DFT results

Task: estimate the SCAN result for CdPbAs2 in P-4m2 (at 2 gigapascals).
Answer: calculated band gap 0.00 eV

Task: estimate the PET-MAD-S 1.6+D3(BJ) (machine-learned potential) result for Y6ScAlN8 in C2/m (+0.5% biaxial strain in the (001) plane).
Answer: volume 13.5 Å³/atom

Task: estimate the DFT (PBE) result for CsScCl4 in P42/nmc ((001) in-plane biaxial strain of -1%).
Answer: calculated band gap 4.60 eV

Task: estimate the PET-OMAD-S (machine-learned potential) result for In4GaAlN6 in Cm (+2% uniaxial strain along [001]).
Answer: volume 14.0 Å³/atom

Q: What does PBE+D3(BJ) give for ordered WSe1.25Te0.75 in P3m1 (uniaxial strain ∥ [1-100]: -2.25%)?
A: The energy relative to the unstrained cell is 6.202 meV/atom and the uniaxial stress, positive in tension is -4.147 GPa.

Q: What does AM05 give for LaPd2P2 in I4/mmm?
A: The lowest optical phonon at the zone centre (negative if imaginary) is 97.25 cm⁻¹.

Task: estimate the DFT (PBEsol) result for GaAlInN3 in P3m1.
Answer: elastic constant C13 91.63 GPa, elastic constant C33 485.8 GPa, elastic constant C44 119.7 GPa, Poisson's ratio (Hill average) 0.248, longitudinal speed of sound in a polycrystal 7.546 km/s and transverse speed of sound in a polycrystal 4.366 km/s

Q: What does PBE+U give for Cs6Cr2O7 in P21/c?
A: The lattice constant a is 7.335 Å, the lattice constant b is 9.935 Å, the lattice constant c is 12.37 Å and the β of the conventional cell is 125.4 °.